## orthorhombic Cu<sub>2</sub>Pd<sub>4</sub>TiY (Pmm2, orthorhombic)
MS-PBEl results
remark: doubtful: it includes the strain energy of another functional's geometry
mixing energy relative to YTiPd<sub>6</sub> and YTiCu<sub>6</sub> in the Pmm2 structure: -44.41 meV per atom

## orthorhombic Cu<sub>5</sub>PdTiY (Pmm2, orthorhombic)
WC results
remark: doubtful: it includes the strain energy of another functional's geometry
mixing energy relative to YTiPd<sub>6</sub> and YTiCu<sub>6</sub> in the Pmm2 structure: -8.846 meV per atom